Calculated properties

Boltzmann equation in r2SCAN+rVV10 run on In6Se7 (P21/m) (remark: without scattering by electrons) finished: κ_lat anisotropy (most conductive over least conductive direction) at room temperature in r2SCAN with a dispersion correction = 2.16, smallest principal value of the lattice thermal conductivity tensor at room temperature from r²SCAN with van der Waals interactions = 0.39 W/m-K, average lattice thermal conductivity at room temperature from the Boltzmann transport equation with r2SCAN = 0.57 W/m-K
r²SCAN run on orthorhombic Cr1 F7 Mg1 Na2 (Imma) finished: bulk modulus = 66 GPa